Relaxed structures from a DFT study of F on O's site next to N on O's site in MgO (Fm-3m)

They can include metastable forms, forms that only their symmetry keeps from distorting, and reference structures, such as a clean host or a free molecule. Many lattices were held, and may come from another functional. Learned potentials proposed many of the starting structures, and made any amorphous part.

A supercell with the defect (1 F, 80 Mg, 1 N and 78 O atoms, charge +1, net moment 1 μB), relaxed in HSE06:
160
Lattice="4.2038 8.4076 -8.4076 8.4076 8.4076 4.2038 8.4076 -8.4076 4.2038" pbc="T T T"
O 8.405 4.204 -6.289
Mg 4.204 6.304 -6.308
O 6.31 6.3 -6.312
Mg 8.408 6.313 -6.292
Mg 6.305 8.394 -6.316
O 8.409 2.104 -4.202
Mg 10.51 2.102 -4.208
O 2.108 4.203 -4.201
Mg 4.204 4.203 -4.202
O 6.306 4.205 -4.202
Mg 8.407 4.205 -4.199
O 10.506 4.204 -4.209
O 4.205 6.3 -4.206
Mg 6.305 6.298 -4.202
O 8.408 6.308 -4.2
Mg 10.511 6.306 -4.203
O 6.3 8.394 -4.204
Mg 8.411 8.404 -4.204
O 10.508 8.409 -4.203
O 8.39 10.516 -4.202
Mg 10.509 10.51 -4.204
O 10.511 12.613 -4.204
Mg 12.599 12.611 -4.197
Mg 6.317 0.025 -2.092
O 8.407 0.003 -2.098
Mg 10.511 0 -2.103
O 12.611 -0.003 -2.105
O 2.099 2.103 -2.107
Mg 4.203 2.112 -2.102
O 6.309 2.106 -2.1
Mg 8.41 2.104 -2.101
O 10.511 2.102 -2.101
Mg 12.608 2.089 -2.123
O 14.706 2.08 -2.113
O 4.205 4.203 -2.102
Mg 6.305 4.204 -2.101
O 8.412 4.204 -2.098
Mg 10.498 4.202 -2.119
O 12.594 4.197 -2.135
Mg 14.724 4.185 -2.129
O 6.308 6.303 -2.1
Mg 8.409 6.305 -2.101
O 10.513 6.303 -2.096
Mg 12.616 6.307 -2.113
O 14.71 6.296 -2.082
Mg 6.314 8.387 -2.1
O 8.404 8.412 -2.103
Mg 10.511 8.407 -2.103
O 12.616 8.403 -2.098
Mg 14.715 8.414 -2.104
Mg 8.416 10.509 -2.107
O 10.512 10.507 -2.105
Mg 12.612 10.51 -2.104
O 14.717 10.514 -2.107
Mg 16.815 10.502 -2.091
Mg 10.518 12.613 -2.098
O 12.616 12.611 -2.107
Mg 14.703 12.611 -2.09
Mg 12.587 4.182 -0.11
Mg 6.308 -2.092 0.008
O 8.404 -2.102 0.001
Mg 10.511 -2.106 0.001
O 2.105 -0.008 -0.01
Mg 4.203 0.016 0.007
O 6.302 0.001 0.003
Mg 8.408 0 0.003
O 10.509 -0.002 0.005
Mg 12.602 -0.026 -0.011
Mg 14.694 2.035 -0.025
Mg 2.1 2.099 -0.008
O 4.202 2.102 0
Mg 6.303 2.106 0.002
O 8.411 2.104 0.006
Mg 10.502 2.092 -0.003
O 12.597 2.097 0.019
Mg 4.207 4.203 -0.003
O 6.308 4.204 -0.002
Mg 8.395 4.203 -0.009
O 10.528 4.2 0.023
N 14.682 4.203 0.029
Mg 16.839 4.222 -0.012
Mg 6.304 6.303 0
O 8.413 6.303 0.003
Mg 10.508 6.305 -0.003
O 12.627 6.278 0.024
O 16.822 6.325 0.007
Mg 18.921 6.312 -0.001
Mg 14.734 6.376 0.021
Mg 8.407 8.409 -0.003
O 10.515 8.402 0.001
Mg 12.609 8.428 -0.008
O 14.713 8.422 0.005
Mg 16.825 8.419 0.001
O 18.92 8.411 -0.003
Mg 10.511 10.512 -0.003
O 12.613 10.513 -0.004
Mg 14.714 10.519 0.002
Mg 6.312 -4.203 2.112
O 8.402 -4.204 2.096
Mg 10.512 -4.205 2.102
O 6.301 -2.103 2.099
Mg 8.408 -2.102 2.102
O 10.508 -2.105 2.102
Mg 12.611 -2.113 2.103
O 4.201 -0.005 2.099
Mg 6.304 0.001 2.105
O 8.409 0.003 2.103
Mg 10.5 -0.016 2.104
O 12.612 -0.019 2.101
Mg 12.608 1.995 2.098
Mg 4.204 2.103 2.099
O 6.302 2.099 2.104
Mg 8.393 2.092 2.103
O 10.53 2.121 2.101
O 14.686 2.132 2.086
O 4.217 4.204 2.087
Mg 6.3 4.205 2.098
O 8.39 4.204 2.101
Mg 10.404 4.202 2.105
F 12.573 4.203 2.136
Mg 14.825 4.229 2.127
O 16.847 4.21 2.121
O 6.304 6.31 2.1
Mg 8.394 6.314 2.099
O 10.534 6.281 2.098
O 14.696 6.311 2.117
Mg 16.835 6.319 2.106
O 18.924 6.31 2.102
Mg 12.613 6.412 2.103
O 8.41 8.404 2.096
Mg 10.501 8.42 2.099
O 12.611 8.428 2.099
O 8.406 -6.311 4.194
Mg 8.406 -4.206 4.195
O 10.509 -4.206 4.198
O 8.409 -2.1 4.201
Mg 10.509 -2.107 4.202
O 12.609 -2.101 4.206
Mg 8.408 -0.001 4.205
O 10.512 0 4.203
Mg 12.61 -0.012 4.212
O 14.709 0.005 4.196
O 8.413 2.104 4.2
Mg 10.51 2.1 4.204
O 12.612 2.124 4.179
Mg 14.715 2.102 4.204
O 16.811 2.105 4.197
O 10.529 4.204 4.183
O 14.687 4.206 4.184
Mg 16.834 4.205 4.215
O 8.411 6.302 4.197
Mg 10.506 6.306 4.202
O 12.611 6.283 4.178
Mg 8.407 8.406 4.199
Mg 12.607 4.207 4.309
Mg 12.613 -2.105 6.306
O 12.609 0.004 6.302
Mg 14.712 0.001 6.303
O 14.708 2.105 6.297
Mg 16.814 2.101 6.302
